Cu₂HgSiTe₂S₂ (space group C2, monoclinic); DFT-r2SCAN; formation energy per atom -0.29 eV per atom
AlSiTe (space group R3̄m, rhombohedral); r2SCAN+rVV10; formation energy per atom -0.29 eV per atom
HoPS (space group Pnma, orthorhombic); DFT-r2SCAN; formation energy per atom -1.81 eV per atom
Ag₄CdSi₂S₇ (space group Cc, monoclinic); DFT-r2SCAN; formation energy per atom -0.53 eV per atom
4H-niobium diselenide (space group P6̄m2, hexagonal); r2SCAN+rVV10; formation energy per atom -1.01 eV per atom
Cr3C (space group Pnma); DFT-r2SCAN; formation energy per atom 0.11 eV per atom
Ba3SiO5 (space group P-43m); DFT-r2SCAN; formation energy per atom -3.07 eV per atom
Na3ScCl6 (space group P21/c); DFT-r2SCAN; formation energy per atom -2.24 eV per atom
Lu₂Cu₂O₅ (space group Pna2₁, orthorhombic); DFT-r2SCAN; formation energy per atom -2.45 eV per atom
Sr₃FeMoO₇ (space group I4mm, tetragonal); r2SCAN+U; formation energy per atom -2.64 eV per atom
GdTa3O9 (space group P21/m); DFT-r2SCAN; formation energy per atom -3.29 eV per atom
MnAs2O4 (space group P42/mbc); r2SCAN+U; formation energy per atom -1.57 eV per atom
MnP-type MoAs (space group Pnma); DFT-r2SCAN; formation energy per atom -0.27 eV per atom
zirconium selenite (Zr(SeO₃)₂) (space group P2₁/c, monoclinic); DFT-r2SCAN; formation energy per atom -1.79 eV per atom [experimental value: Zr(SeO3)2 (phase not stated): formation enthalpy = -1.8535 eV/atom (298.15 K, HF solution calorimetry)]
A-site-ordered perovskite HoCu₃Fe₄O₁₂ (space group Im3̄, cubic); r2SCAN+U; formation energy per atom -1.62 eV per atom
ZnNiSnO₄ (space group Imma, orthorhombic); r2SCAN+U; formation energy per atom -1.70 eV per atom
calcium gallate (CaGa₂O₄) (space group Ama2, orthorhombic); DFT-r2SCAN; formation energy per atom -2.41 eV per atom
CuInF₆ (space group R3̄, rhombohedral); DFT-r2SCAN; formation energy per atom -2.22 eV per atom
β-silver bismuth selenide; DFT-r2SCAN; formation energy per atom -0.32 eV per atom [experimental value: AgBiSe2 (P-3m1): formation enthalpy = -94.1 kJ/mol (298 K, EMF)]
Cu₂HgSnSeS₃ (space group Cm, monoclinic); DFT-r2SCAN; formation energy per atom -0.37 eV per atom
BaMg₃(CO₃)₄ (space group R32, rhombohedral); DFT-r2SCAN; formation energy per atom -2.23 eV per atom
scandium(III) telluride (Sc₂Te₃) (space group C2/m, monoclinic); r2SCAN+rVV10; formation energy per atom -1.44 eV per atom
ZnCr₂F₁₂ (space group P1̄, triclinic); r2SCAN+U+rVV10; formation energy per atom -2.35 eV per atom
PbMgF₆ (space group R3̄, rhombohedral); DFT-r2SCAN; formation energy per atom -2.76 eV per atom